ordered MgSe<sub>0.75</sub>Te<sub>0.25</sub> (space group Cm) by DFT-HSE06 -> density 3.411 g/cm³, mean distance to the nearest neighbour 2.604 Å, lattice constant a 15.80 Å, lattice constant b 4.317 Å, lattice constant c 7.466 Å, β of the conventional cell 118.1 °
Hf<sub>3</sub>TaS<sub>6</sub>TeSe (space group Cm) by M11-L -> density of states within about 0.4 eV of the Fermi level 0.395 states/eV per atom
InAlTe<sub>3</sub> (space group P2<sub>1</sub>/m) by MACE-MPA-0+D3(BJ) (machine-learned potential) -> lowest optical phonon at the zone centre (negative if imaginary) 27.23 cm⁻¹
BaNiCu<sub>2</sub> (space group R-3m) by DFT-r2SCAN -> resistivity times mean free path, ρλ (in the basal plane) 10.89 10⁻¹⁶ Ω m², resistivity times mean free path, ρλ (along c) 29.33 10⁻¹⁶ Ω m²
MgAl<sub>2</sub>GeN<sub>4</sub> (space group I-4) by PET-MAD-S 1.6 (machine-learned potential) -> shear modulus (Hill average) 116.7 GPa, Young's modulus (Hill average) 289.2 GPa, elastic constant C11 272.8 GPa, elastic constant C12 141.3 GPa, elastic constant C13 139.7 GPa, elastic constant C33 276.2 GPa
TiGeSi2O8 (space group Immm), -0.8% biaxial strain in the (001) plane by DFT-PBEsol -> static dielectric constant 21
Na2Zn2GeSn (space group P-6m2) by PET-OMat-S (machine-learned potential) -> formation energy -0.1 eV/atom
AuLiF<sub>6</sub> (space group R-3) by LDA+U -> computed smallest direct gap 2.113 eV